{"compound": "Al6Se5S", "space_group": "P3m1, trigonal", "method": "PET-OMAD-S+D3(BJ) (machine-learned potential)", "elastic modulus C44 [GPa]": 12.46, "polycrystalline Poisson's ratio ν (Hill average)": 0.270}
{"compound": "thortveitite-type In2Si2O7", "method": "SCAN", "theoretical smallest direct gap [eV]": 3.543}
{"compound": "TaV2C2", "space_group": "P63/mmc", "method": "PET-OMat-S (machine-learned potential)", "remark": "without LO-TO splitting", "highest Γ-point phonon frequency [1/cm]": 644}
{"compound": "Ba2CuNi3P8", "space_group": "P-4m2, tetragonal", "system": "under uniaxial strain of -3.6% in the [110] direction", "method": "DFT-r2SCAN", "density of states N(E) averaged over approximately E_F ± 0.4 eV [states/eV per atom]": 0.318, "strain energy [meV/atom]": 8.895, "uniaxial stress σ (positive in tension) [GPa]": -4.498}